Computed values

* CoRuAs2 (cobalt ruthenium arsenide) [Pmn21]: DFT-r2SCAN compression modulus 152 GPa
* Ti2AgC (titanium silver carbide) [P21/m]: DFT-r2SCAN compression modulus 144 GPa